formula & symmetry & system & method & remark & result \\
\hline
Cs₃NbAl₂Si₃ & P6̄2m, No. 189 & - & PET-OMat-S (machine-learned potential) & - & incompressibility 30 GPa \\
TiV₂NbO₈ & Pm, No. 6 & -1.5% uniaxial strain parallel to [001] & GGA-PBEsol & - & net magnetic moment μ 0.21 μB/atom \\
VTiSi₂ & Cmmm, No. 65 & +3% uniaxial strain parallel to [001] & MS2 & doubtful & strain energy 6.801 meV/atom \\
ordered MoS₀.₅Se₁.₅ & P3̄m1, No. 164 & P3̄m1-ordered, unlike-pair fraction 20% & PBE+D3(BJ) & - & heat of formation -0.75 eV/atom \\
ordered In₀.₅Ga₀.₅Te & P6̄m2, No. 187 & - & PBE+D3(BJ) & - & Hill shear modulus 16.00 GPa; VRH-averaged elastic modulus E 39.67 GPa; C11 60.31 GPa; C12 18.75 GPa; C13 12.01 GPa \\
Ba₂BiNbO₆ & Amm2, No. 38 & - & GGA-PBEsol & - & heat of formation -2.50 eV/atom \\
LiAuCl2 & R-3m & on the lattice of LiAgCl2 & HSE06+D4 & - & calculated bandgap energy 2.27 eV \\
rhombohedral aluminum carbide & R3̄m, No. 166 & -1.6% isotropic strain within the (0001) plane & GLLB-SC & - & harmonic mean of the directional hole effective masses 0.768 m₀ \\
CoAl2 & C2/c & on the lattice of CoIn2 & GGA-PBEsol & doubtful & average DOS within approximately ±0.4 eV of the Fermi level 0.755 states/eV per atom \\
GeSiO4 & C2221 & +2% uniaxial strain along [001] & GGA-PBE & - & conduction-band effective mass 0.53 m₀ \\
CdZnS2 & R3m & - & GW (G₀W₀@PBEsol) & - & calculated smallest direct gap 2.346 eV \\
NiSnS2 & P-3m1 & - & RPBE & - & average DOS within approximately ±0.2 eV of the Fermi level 0.655 states/eV per atom; avg. Fermi velocity vF 4.939 10⁵ m/s \\
ordered Al₀.₅In₀.₅N & Pmma, No. 51 & - & SevenNet-l3i5 (machine-learned potential) & doubtful: it includes the strain energy of another functional's geometry & heat of formation -0.16 eV/atom \\
MnFePtNi & Cmmm, No. 65 & - & GGA-PBEsol & doubtful & average DOS within approximately ±0.2 eV of the Fermi level 1.226 states/eV per atom; spin polarization P close to the Fermi level -1.95 % \\
WMoS₃Se & Cm, No. 8 & applied [001]–[010] shear of +4.5% & PBE+D3(BJ) & - & calculated bandgap energy 0.83 eV \\
ordered AcZn₀.₅Hg₀.₅ & Fm3̄m, No. 225 & - & GGA-PBEsol & - & incompressibility 50 GPa \\